Task: estimate the r2SCAN result for Sr2In3Sn (space group Cm).
Answer: interband contribution to ε$_{2}$ at 3 eV 15 and interband contribution to ε$_{2}$ at 5 eV 4.3

Task: estimate the r2SCAN result for magnesium ruthenium silicide (MgRu$_{2}$Si) (space group Fm-3m, #225).
Answer: interband contribution to ε$_{2}$ at 3 eV 15 and interband contribution to ε$_{2}$ at 5 eV 6.7

Task: estimate the r2SCAN result for the Ca-Cu-Ag compound Ca$_{2}$CuAg (space group P2$_{1}$/m, #11).
Answer: interband contribution to ε$_{2}$ at 3 eV 3.9 and interband contribution to ε$_{2}$ at 5 eV 2.2

Q: What does r2SCAN give for the Sr-In-Sn compound Sr$_{2}$In$_{3}$Sn$_{2}$ (space group C2/m, #12)?
A: The interband contribution to ε$_{2}$ at 0.5 eV is 56, the interband contribution to ε$_{2}$ at 0.75 eV is 38, the interband contribution to ε$_{2}$ at 1 eV is 30, the interband contribution to ε$_{2}$ at 1.25 eV is 29, the interband contribution to ε$_{2}$ at 1.5 eV is 26 and the interband contribution to ε$_{2}$ at 2 eV is 25.

Q: What does r2SCAN give for ordered YIn$_{0.75}$Ga$_{0.25}$ (space group P4/mmm, #123)?
A: The interband contribution to ε$_{2}$ at 0.5 eV is 19, the interband contribution to ε$_{2}$ at 0.75 eV is 33, the interband contribution to ε$_{2}$ at 1 eV is 31, the interband contribution to ε$_{2}$ at 1.25 eV is 42, the interband contribution to ε$_{2}$ at 1.5 eV is 33 and the interband contribution to ε$_{2}$ at 2 eV is 26.

Task: estimate the r2SCAN result for tetragonal cobalt nickel silver nitride (CoNi2AgN) (space group P4/mmm).
Answer: interband contribution to ε$_{2}$ at 0.5 eV 48, interband contribution to ε$_{2}$ at 0.75 eV 28, interband contribution to ε$_{2}$ at 1 eV 28, interband contribution to ε$_{2}$ at 1.25 eV 23, interband contribution to ε$_{2}$ at 1.5 eV 16 and interband contribution to ε$_{2}$ at 2 eV 14

Q: What does r2SCAN give for the Ba-Ag compound Ba$_{3}$Ag (space group Immm, #71)?
A: The interband contribution to ε$_{2}$ at 0.5 eV is 37, the interband contribution to ε$_{2}$ at 0.75 eV is 30, the interband contribution to ε$_{2}$ at 1 eV is 25, the interband contribution to ε$_{2}$ at 1.25 eV is 16, the interband contribution to ε$_{2}$ at 1.5 eV is 12 and the interband contribution to ε$_{2}$ at 2 eV is 8.5.

Task: estimate the r2SCAN result for Y2MgIr4Si3 (space group P-4m2).
Answer: interband contribution to ε$_{2}$ at 3 eV 12 and interband contribution to ε$_{2}$ at 5 eV 6.8

Q: What does r2SCAN give for the Ag-Zn-In compound AgZnIn$_{2}$ (space group Amm2, #38)?
A: The interband contribution to ε$_{2}$ at 3 eV is 6.4 and the interband contribution to ε$_{2}$ at 5 eV is 1.5.

Q: What does r2SCAN give for the Ta-Ga compound Ta$_{2}$Ga$_{3}$ (space group C2/m, #12)?
A: The interband contribution to ε$_{2}$ at 0.5 eV is 21, the interband contribution to ε$_{2}$ at 0.75 eV is 32, the interband contribution to ε$_{2}$ at 1 eV is 29, the interband contribution to ε$_{2}$ at 1.25 eV is 26, the interband contribution to ε$_{2}$ at 1.5 eV is 26 and the interband contribution to ε$_{2}$ at 2 eV is 22.

Task: estimate the r2SCAN result for V4GeC2S (space group P-6m2).
Answer: interband contribution to ε$_{2}$ at 3 eV 11 and interband contribution to ε$_{2}$ at 5 eV 15

Task: estimate the r2SCAN result for the Mg-Nb-Zn-In compound MgNbZnIn (space group Pmmm, #47).
Answer: interband contribution to ε$_{2}$ at 3 eV 15 and interband contribution to ε$_{2}$ at 5 eV 15

Task: estimate the r2SCAN result for Sc4ON3 (space group Pm-3m).
Answer: interband contribution to ε$_{2}$ at 0.5 eV 18, interband contribution to ε$_{2}$ at 0.75 eV 3.9, interband contribution to ε$_{2}$ at 1 eV 1.5, interband contribution to ε$_{2}$ at 1.25 eV 0.85, interband contribution to ε$_{2}$ at 1.5 eV 0.56 and interband contribution to ε$_{2}$ at 2 eV 0.39

Task: estimate the r2SCAN result for the Y-Au-Zn compound Y$_{2}$Au$_{4}$Zn (space group C2/m, #12).
Answer: interband contribution to ε$_{2}$ at 0.5 eV 59, interband contribution to ε$_{2}$ at 0.75 eV 28, interband contribution to ε$_{2}$ at 1 eV 26, interband contribution to ε$_{2}$ at 1.25 eV 24, interband contribution to ε$_{2}$ at 1.5 eV 20 and interband contribution to ε$_{2}$ at 2 eV 20

Q: What does r2SCAN give for the Ag-Ga-Sn compound AgGa$_{11}$Sn (space group C2/m, #12)?
A: The interband contribution to ε$_{2}$ at 3 eV is 6.9 and the interband contribution to ε$_{2}$ at 5 eV is 1.9.

Q: What does r2SCAN give for HfZrCSb (space group P-6m2, #187)?
A: The interband contribution to ε$_{2}$ at 0.5 eV is 36, the interband contribution to ε$_{2}$ at 0.75 eV is 34, the interband contribution to ε$_{2}$ at 1 eV is 27, the interband contribution to ε$_{2}$ at 1.25 eV is 24, the interband contribution to ε$_{2}$ at 1.5 eV is 23 and the interband contribution to ε$_{2}$ at 2 eV is 18.